Simulation summary

Na2O(111) [Fm-3m] deposited on BAs(111)B [F-43m], fit 2 by r2SCAN+rVV10 → work of interfacial separation 1.70 J m-2, shortest distance across the interface 1.30 angstrom, interfacial dipole -4.76 eV
P-3m1 MgBe2N2(0001) on P63/mmc WSe2(0001) by r2SCAN+rVV10 with HSE06 band edges → band offset VBM(MgBe2N2) − VBM(WSe2) 0.159 eV, band offset CBM(MgBe2N2) − CBM(WSe2) 4.17 eV
ScFe2Si2 (space group Pbcm) by r²SCAN → smallest commensurate supercell area on Si(111) with at most 2% strain 193 Å², strain ε at the optimal simple lattice match with Si(111) 5.7 %
Co(10-11) [P63/mmc] deposited on WC(10-11) [P-6m2], fit 2 by r2SCAN+rVV10 → work of interfacial separation 4.71 J m-2, shortest distance across the interface 2.08 angstrom, contact potential difference Φ(Co) − Φ(WC) 0.591 eV
Si3N4(10-10) [P63/m]/Bi2Te2Se(0001) [R-3m] stack by r2SCAN+rVV10 with HSE06 band edges → band offset VBM(Si3N4) − VBM(Bi2Te2Se) -1.24 eV, band offset CBM(Si3N4) − CBM(Bi2Te2Se) 4.25 eV
Fm-3m Rh(100) on I4/mmm Ba4As2O(001) by r2SCAN+rVV10 with HSE06 band edges (remark: this method failed a lab check: a barrier's change between two metals on one substrate) → n-type barrier height 0.110 eV, p-type barrier height 1.02 eV
ZrTi2Ni (space group Cmcm) by r2SCAN+rVV10 → r2SCAN+rVV10 work of adhesion to GaN(10−10) 3.27 J m-2, γ_int with GaN(10−10) (r2SCAN+rVV10) 1.15 J m-2, r2SCAN+rVV10 wetting ratio with GaN(10−10) 0.70
CaAg(010) [Cmcm] deposited on RhF3(01-12) [R-3c] by r2SCAN+rVV10 (remark: this method failed a lab check: work of separation) → work of interfacial separation 3.07 J m-2
In0.3125Al0.3125Ga0.375As/In0.625Al0.375As0.5625P0.4375, strained to In0.625Al0.375As (001) by HSE06 + spin-orbit coupling → band offset CBM(In0.625Al0.375As0.5625P0.4375) − CBM(In0.3125Al0.3125Ga0.375As) 0.158 eV, band offset VBM(In0.3125Al0.3125Ga0.375As) − VBM(In0.625Al0.375As0.5625P0.4375) 0.263 eV, calculated band gap of In0.3125Al0.3125Ga0.375As 1.01 eV, calculated band gap of In0.625Al0.375As0.5625P0.4375 1.43 eV
Pm-3m Ti3InN(100) on Cmcm CaTi2O4(001), fit 2 by r2SCAN+rVV10 → work of interfacial separation 2.63 J m-2, shortest distance across the interface 1.92 angstrom, contact potential difference Φ(Ti3InN) − Φ(CaTi2O4) 0.832 eV
Ge2ON2(100) [Cmc21] with an Ag(111) [Fm-3m] overlayer by r2SCAN+rVV10 with HSE06 band edges (remark: this method failed a lab check: a barrier's change between two metals on one substrate) → n-type barrier height 2.47 eV, p-type barrier height 1.98 eV
NbB2(10-11) [P6/mmm] deposited on PdSe2(001) [Pbca] by r2SCAN+rVV10 (remark: this method failed a lab check: work of separation) → work of interfacial separation 1.07 J m-2
C2/c Lu2SiO5(10-1) on P42/mnm TiO2(110) by r2SCAN+rVV10 with HSE06 band edges → band offset VBM(Lu2SiO5) − VBM(TiO2) -0.883 eV, band offset CBM(Lu2SiO5) − CBM(TiO2) 2.26 eV
P6/mmm NbAu2(10-10) on P4/ncc Sr3SiO5(101) by r2SCAN+rVV10 (remark: this method failed a lab check: work of separation) → work of interfacial separation 2.16 J m-2
KPrS2(10-14) [R-3m] deposited on SrS(100) [Fm-3m] by r2SCAN+rVV10 → work of interfacial separation 1.05 J m-2, shortest distance across the interface 2.93 angstrom, interfacial dipole 0.198 eV
R-3m KSmS2(10-14) on P4mm BaTiO3(110), fit 2 by r2SCAN+rVV10 with HSE06 band edges (remark: 4f levels left out) → band offset VBM(KSmS2) − VBM(BaTiO3) 2.17 eV, band offset CBM(KSmS2) − CBM(BaTiO3) 1.97 eV
Pt(111) [Fm-3m] deposited on W5Si3(110) [I4/mcm] by r2SCAN+rVV10 → work of interfacial separation 5.28 J m-2, shortest distance across the interface 2.43 angstrom, contact potential difference Φ(Pt) − Φ(W5Si3) 1.15 eV
Mg contact on Cd2SeTe(110) by r²SCAN → interfacial energy γ -0.728 J m-2
P63/mmc Zr2N2S(0001) on Fd-3m Ge(111) by r2SCAN+rVV10 → work of interfacial separation 0.823 J m-2, shortest distance across the interface 2.02 angstrom, interfacial dipole -0.353 eV
BaTiO3/SrTiO3 on SrTiO3(001) by a dielectric-dependent hybrid + spin-orbit coupling → band offset VBM(BaTiO3) − VBM(SrTiO3) 0.0691 eV, calculated band gap of BaTiO3 3.20 eV, calculated band gap of SrTiO3 3.45 eV [experiment: the interface of SrTiO3 with BaTiO3: valence band offset 0 eV (in size)]
2D heterostructure WSi2N4/WSeTe by r2SCAN+rVV10 with HSE06 band edges (remark: this method failed a lab check: barrier for holes) → band offset VBM(WSeTe) − VBM(WSi2N4) 1.10 eV
SrGa4O7(100) [C2/c] deposited on CdAs2(110) [I4122] by r2SCAN+rVV10 → work of interfacial separation 1.28 J m-2, shortest distance across the interface 2.15 angstrom, interfacial dipole 1.50 eV
Ho contact on Ga2AsSb(001) by r²SCAN → interfacial energy γ -3.88 J m-2
Ge(110) [Fd-3m] deposited on Sr3GeO(100) [Pnma] by r2SCAN+rVV10 → work of interfacial separation 1.62 J m-2, shortest distance across the interface 2.34 angstrom, interfacial dipole 2.58 eV
Xe(100) [Fm-3m] deposited on CuGaO2(01-12) [R-3m] by r2SCAN+rVV10 → work of interfacial separation 0.232 J m-2, shortest distance across the interface 3.49 angstrom, interfacial dipole -0.332 eV
InGaN2(100) [Pmc21] [wurtzite (11-20)] deposited on Ag2SeO4(001) [Fddd] by r2SCAN+rVV10 → work of interfacial separation 1.27 J m-2, shortest distance across the interface 1.92 angstrom, interfacial dipole -0.247 eV
LaAlO3(110) [Pm-3m] with a TiN(100) [Fm-3m] overlayer by r2SCAN+rVV10 with HSE06 band edges (remark: this method failed a lab check: a barrier's change between two metals on one substrate) → n-type barrier height 0.510 eV, p-type barrier height 4.36 eV
GaSb/In0.375Al0.625As0.8125Sb0.1875, strained to GaSb (001) by HSE06 + spin-orbit coupling → band offset CBM(In0.375Al0.625As0.8125Sb0.1875) − CBM(GaSb) -0.151 eV, band offset VBM(GaSb) − VBM(In0.375Al0.625As0.8125Sb0.1875) 0.588 eV, calculated band gap of GaSb 0.589 eV, calculated band gap of In0.375Al0.625As0.8125Sb0.1875 1.03 eV
Sc2FeC2 (space group C2/m) by r²SCAN → crystal density 4.21 g/cm3, energy relative to competing phases 34 meV atom⁻¹, atomization energy per atom 6.04 eV per atom, D(E_F) 0.35 per eV per atom
ZnO/CdZnO (25% Cd), strained to Cd0.25Zn0.75O (10−10) by HSE06 + spin-orbit coupling (remark: this method failed a lab check: barrier for holes) → band offset VBM(ZnO) − VBM(Cd0.25Zn0.75O) -0.0319 eV
CuBC4N4 (space group P-43m), partner: Ag(001), face: (1 0 0) by r²SCAN → adhesion work on the Ag(001) surface (r2SCAN meta-GGA) 0.44 J m-2
Sc4C3(110) [I-43d]/Xe(110) [Fm-3m] stack by r2SCAN+rVV10 with HSE06 band edges → band offset VBM(Sc4C3) − VBM(Xe) 6.94 eV, band offset CBM(Sc4C3) − CBM(Xe) 0.939 eV